First-principles data

LDA gives BaCa3O4 (space group Pm-3m, no. 221) a Voigt–Reuss–Hill shear modulus of 63.73 GPa, a VRH Young's modulus of 160.2 GPa, a ν_VRH of 0.257, a speed of sound (longitudinal, polycrystalline) of 6.671 km/s, a polycrystalline transverse sound velocity of 3.814 km/s and a Debye characteristic temperature from elastic data of 509.0 K. MACE-MPA-0 (machine-learned potential) predicts that SrRuNiSi2 (space group I-4m2, no. 119) has a Voigt–Reuss–Hill shear modulus of 50.65 GPa, a VRH Young's modulus of 122.3 GPa, an elastic stiffness constant C11 of 165.1 GPa, an elastic stiffness constant C12 of 46.66 GPa, an elastic stiffness constant C13 of 45.40 GPa and an elastic stiffness constant C33 of 72.28 GPa. PET-OMat-S (machine-learned potential) gives V6CrOsRu4 (space group Immm, no. 71) a Voigt–Reuss–Hill shear modulus of 100.4 GPa, a VRH Young's modulus of 264.6 GPa, a max. Γ phonon freq. (computed cell) of 292.5 1/cm, a ΔE_mix vs. Immm V6CrRu5 and Immm V6CrOs5 of -2.792 meV per atom, a ν_VRH of 0.318 and a speed of sound (longitudinal, polycrystalline) of 6.183 km/s. LDA predicts that Ga3Al2P2As3 (space group C2, no. 5) has a Voigt–Reuss–Hill shear modulus of 47.83 GPa, a VRH Young's modulus of 119.7 GPa, a ν_VRH of 0.251 and an empirical Vickers hardness estimate of 7.223 GPa. PBEsol gives Ca2CdSbBi (space group Cmc2_1, no. 36) a Voigt–Reuss–Hill shear modulus of 22.57 GPa, a VRH Young's modulus of 56.44 GPa, a ν_VRH of 0.251, a speed of sound (longitudinal, polycrystalline) of 3.375 km/s, a polycrystalline transverse sound velocity of 1.947 km/s and a Debye characteristic temperature from elastic data of 209.0 K. PET-OMat-S (machine-learned potential) predicts that Hf3ZrMn2GaSb2 (space group Amm2) (remark: not the ground state) has a Voigt–Reuss–Hill shear modulus of 26.20 GPa, a VRH Young's modulus of 71.83 GPa, a max. Γ phonon freq. (computed cell) of 274.9 1/cm, a ν_VRH of 0.371, a speed of sound (longitudinal, polycrystalline) of 3.685 km/s and a polycrystalline transverse sound velocity of 1.669 km/s. PET-OMat-S (machine-learned potential) gives Nb4Se3S3 (space group Pm, no. 6) a Voigt–Reuss–Hill shear modulus of 36.44 GPa, a VRH Young's modulus of 93.57 GPa, a ν_VRH of 0.284, a speed of sound (longitudinal, polycrystalline) of 4.505 km/s, a polycrystalline transverse sound velocity of 2.475 km/s and a Debye characteristic temperature from elastic data of 304.3 K. PET-OMat-S (machine-learned potential) gives Ti5GeSb2 (space group I4/mcm, no. 140) a Voigt–Reuss–Hill shear modulus of 56.92 GPa, a VRH Young's modulus of 146.6 GPa, an elastic stiffness constant C11 of 211.6 GPa, an elastic stiffness constant C12 of 82.63 GPa, an elastic stiffness constant C13 of 65.92 GPa and an elastic stiffness constant C33 of 189.3 GPa. PET-OMat-S (machine-learned potential) predicts that Y3MoO6 (space group R-3) has a Voigt–Reuss–Hill shear modulus of 58.82 GPa, a VRH Young's modulus of 155.3 GPa, an elastic stiffness constant C11 of 235.8 GPa, an elastic stiffness constant C12 of 95.20 GPa, an elastic stiffness constant C13 of 113.3 GPa and an elastic stiffness constant C33 of 185.8 GPa. PBEsol predicts that Ba2GaSnAs (space group P2_1/m, no. 11) has a Voigt–Reuss–Hill shear modulus of 14.71 GPa, a VRH Young's modulus of 37.68 GPa, a ν_VRH of 0.281, a speed of sound (longitudinal, polycrystalline) of 3.050 km/s, a polycrystalline transverse sound velocity of 1.683 km/s and a Debye characteristic temperature from elastic data of 171.7 K. MACE-MPA-0 (machine-learned potential) gives Ba4SrMg3Si4 (space group Pm, no. 6) a Voigt–Reuss–Hill shear modulus of 18.70 GPa, a VRH Young's modulus of 47.97 GPa, a max. Γ phonon freq. (computed cell) of 245.5 1/cm, a ΔE_mix vs. Pnma BaSrSi and Pnma BaMgSi of 16.40 meV per atom, a ν_VRH of 0.283 and a speed of sound (longitudinal, polycrystalline) of 4.039 km/s. PET-OMat-S (machine-learned potential) predicts that Sc6RuGa2 (space group P-62m, no. 189) has a Voigt–Reuss–Hill shear modulus of 30.51 GPa, a VRH Young's modulus of 79.76 GPa, an elastic stiffness constant C11 of 104.5 GPa, an elastic stiffness constant C12 of 47.44 GPa, an elastic stiffness constant C13 of 56.97 GPa and an elastic stiffness constant C33 of 88.69 GPa. r2SCAN predicts that ZnGa2SeTe3 (space group P1, no. 1) has a Voigt–Reuss–Hill shear modulus of 23.32 GPa, a VRH Young's modulus of 57.86 GPa, a max. Γ phonon freq. (computed cell) of 231.3 1/cm, a ν_VRH of 0.241, a speed of sound (longitudinal, polycrystalline) of 3.535 km/s and a polycrystalline transverse sound velocity of 2.066 km/s. Stillinger-Weber (force field) gives Cd2Hg2STe3 (space group R3m, no. 160) a Voigt–Reuss–Hill shear modulus of 19.12 GPa, a VRH Young's modulus of 50.54 GPa, an elastic stiffness constant C11 of 76.07 GPa, an elastic stiffness constant C12 of 35.70 GPa, an elastic stiffness constant C13 of 31.31 GPa and an elastic stiffness constant C33 of 77.04 GPa. PET-OMAD-S (machine-learned potential) predicts that Cs2BaCdHgS4 (space group Cm, no. 8) has a Voigt–Reuss–Hill shear modulus of 11.92 GPa, a VRH Young's modulus of 30.09 GPa, a max. Γ phonon freq. (computed cell) of 279.0 1/cm, a ΔE_mix vs. C2/m Cs2BaCd2S4 and C2/m Cs2BaHg2S4 of -0.446 meV per atom, a ν_VRH of 0.262 and a speed of sound (longitudinal, polycrystalline) of 2.713 km/s. PET-OMat-S (machine-learned potential) gives TaNb5Se24I2 (space group Cccm) a Voigt–Reuss–Hill shear modulus of 7.07 GPa, a VRH Young's modulus of 18.10 GPa, a max. Γ phonon freq. (computed cell) of 311.2 1/cm, a ν_VRH of 0.279, a speed of sound (longitudinal, polycrystalline) of 2.166 km/s and a polycrystalline transverse sound velocity of 1.199 km/s. SevenNet-0 (machine-learned potential) gives Rb3RhF6 (space group P-3m1, no. 164) a Voigt–Reuss–Hill shear modulus of 8.39 GPa, a VRH Young's modulus of 20.65 GPa, an elastic stiffness constant C11 of 23.06 GPa, an elastic stiffness constant C12 of 6.34 GPa, an elastic stiffness constant C13 of 3.55 GPa and an elastic stiffness constant C33 of 45.39 GPa. SevenNet-l3i5 (machine-learned potential) predicts that Cr2Hf2C3 (space group R3m) (remark: doubtful: it relaxed to a cell whose proportions differ from the given one's by over 8%) has a Voigt–Reuss–Hill shear modulus of 89.09 GPa, a VRH Young's modulus of 236.2 GPa, an elastic stiffness constant C11 of 390.1 GPa, an elastic stiffness constant C12 of 212.6 GPa, an elastic stiffness constant C13 of 169.4 GPa and an elastic stiffness constant C33 of 239.9 GPa. PBEsol gives Rb2KTcO4 (space group I-4) a Voigt–Reuss–Hill shear modulus of 11.64 GPa, a VRH Young's modulus of 31.05 GPa, an elastic stiffness constant C11 of 74.85 GPa, an elastic stiffness constant C12 of 25.30 GPa and an elastic stiffness constant C13 of 22.80 GPa. MACE-MPA-0 (machine-learned potential) gives SrPtZn (space group P-6m2, no. 187) a Voigt–Reuss–Hill shear modulus of 22.32 GPa, a VRH Young's modulus of 59.02 GPa, an elastic stiffness constant C11 of 102.5 GPa, an elastic stiffness constant C12 of 65.57 GPa, an elastic stiffness constant C13 of 31.44 GPa and an elastic stiffness constant C33 of 65.31 GPa. MACE-MPA-0 (machine-learned potential) gives Ir5RhCo8 (space group C2, no. 5) a Voigt–Reuss–Hill shear modulus of 130.1 GPa, a VRH Young's modulus of 334.6 GPa, a max. Γ phonon freq. (computed cell) of 222.4 1/cm, a ΔE_mix vs. Imm2 Ir3Co4 and Imm2 Rh3Co4 of -1.195 meV per atom, a ν_VRH of 0.286 and a speed of sound (longitudinal, polycrystalline) of 5.499 km/s. MACE-MPA-0+D3(BJ) (machine-learned potential) gives Cd5ZnS5Se (space group Cm) a Voigt–Reuss–Hill shear modulus of 14.55 GPa, a VRH Young's modulus of 40.22 GPa and a ν_VRH of 0.382. PET-OMat-S (machine-learned potential) gives ZrPt6Ag (space group P4/mmm, no. 123) a Voigt–Reuss–Hill shear modulus of 71.94 GPa, a VRH Young's modulus of 192.9 GPa, an elastic stiffness constant C11 of 264.3 GPa, an elastic stiffness constant C12 of 163.3 GPa, an elastic stiffness constant C13 of 174.2 GPa and an elastic stiffness constant C33 of 268.1 GPa. MACE-MPA-0 (machine-learned potential) predicts that Ag6Al (space group C2/m, no. 12) has a Voigt–Reuss–Hill shear modulus of 22.53 GPa, a VRH Young's modulus of 61.98 GPa, a ν_VRH of 0.376, a speed of sound (longitudinal, polycrystalline) of 3.526 km/s, a polycrystalline transverse sound velocity of 1.573 km/s and a Debye characteristic temperature from elastic data of 203.3 K. MACE-MPA-0 (machine-learned potential) predicts that La4Fe2AlGaC2 (space group I4/mmm, no. 139) has a Voigt–Reuss–Hill shear modulus of 31.79 GPa, a VRH Young's modulus of 83.30 GPa, a max. Γ phonon freq. (computed cell) of 744.5 1/cm and a ν_VRH of 0.310. HSEsol gives NaLiB2C2 (space group Pmm2, no. 25) a Voigt–Reuss–Hill shear modulus of 111.9 GPa, a VRH Young's modulus of 270.2 GPa, a ΔE_mix vs. P-6m2 NaBC and P-6m2 LiBC of 37.43 meV per atom, a ν_VRH of 0.207, a speed of sound (longitudinal, polycrystalline) of 11.14 km/s and a polycrystalline transverse sound velocity of 6.770 km/s. BLYP predicts that BaSrSi (space group Pnma) has a Voigt–Reuss–Hill shear modulus of 13.43 GPa, a VRH Young's modulus of 34.14 GPa, a ν_VRH of 0.271, a speed of sound (longitudinal, polycrystalline) of 3.410 km/s, a polycrystalline transverse sound velocity of 1.910 km/s and a Debye characteristic temperature from elastic data of 188.2 K. PET-OMat-S (machine-learned potential) predicts that MnFeAl (space group P4/nmm) has a Voigt–Reuss–Hill shear modulus of 96.02 GPa, a VRH Young's modulus of 241.2 GPa, an elastic stiffness constant C11 of 246.4 GPa, an elastic stiffness constant C12 of 94.96 GPa, an elastic stiffness constant C13 of 141.7 GPa and an elastic stiffness constant C33 of 238.1 GPa. MACE-MPA-0 (machine-learned potential) gives La3CePt16In4 (space group P-43m) a Voigt–Reuss–Hill shear modulus of 50.42 GPa, a VRH Young's modulus of 135.9 GPa, a max. Γ phonon freq. (computed cell) of 207.7 1/cm, a ΔE_mix vs. F-43m CePt4In and F-43m LaPt4In of 0.964 meV per atom, a ν_VRH of 0.347 and a speed of sound (longitudinal, polycrystalline) of 3.805 km/s. PET-MAD-S 1.6 (machine-learned potential) gives Cu2P (space group P4/nmm) a Voigt–Reuss–Hill shear modulus of 38.10 GPa, a VRH Young's modulus of 104.3 GPa, an elastic stiffness constant C11 of 188.2 GPa, an elastic stiffness constant C12 of 90.92 GPa, an elastic stiffness constant C13 of 101.7 GPa and an elastic stiffness constant C33 of 235.0 GPa. PET-MAD-S 1.6 (machine-learned potential) predicts that ScInAl2N4 (space group R-3m, no. 166) has a Voigt–Reuss–Hill shear modulus of 151.8 GPa, a VRH Young's modulus of 371.4 GPa, an elastic stiffness constant C11 of 451.4 GPa, an elastic stiffness constant C12 of 136.6 GPa, an elastic stiffness constant C13 of 81.03 GPa and an elastic stiffness constant C33 of 514.5 GPa. PET-OMAD-S (machine-learned potential) gives ZrTi3W2Si4 (space group Amm2, no. 38) a Voigt–Reuss–Hill shear modulus of 111.7 GPa, a VRH Young's modulus of 276.5 GPa, a max. Γ phonon freq. (computed cell) of 494.2 1/cm, a ΔE_mix vs. P4/mbm Ti2WSi2 and P4/mbm Zr2WSi2 of 19.66 meV per atom, a ν_VRH of 0.237 and a speed of sound (longitudinal, polycrystalline) of 6.400 km/s.